SCAN predicts that the point defect Hᵢ⁰ in monoclinic Al₅BP₆ (No. 8) (36 atoms per supercell) has a net spin moment of the cell of 1 μB and a largest spin moment on one atom of 0.278 μB. vdW-DF-cx predicts that Cd substituting for Al in LaYAl2O6 (R32) (1 in 8) (remark: doubtful: a missing or small moment may come from starting with too little spin, or none) has a net spin moment of the cell of 0.000 μB and a largest spin moment on one atom of 0.000 μB. DFT (PBEsol) predicts that the point defect Zr_Pb⁰ in a sheet of ZrPbS₂F₂ (24 atoms per supercell) has a net spin moment of the cell of 2 μB and a largest spin moment on one atom of 0.521 μB. r2SCAN meta-GGA predicts that the point defect N_O in scheelite strontium tungsten oxide (x_N = 12.5%) has a net spin moment of the cell of 1 μB and a largest spin moment on one atom of 0.534 μB.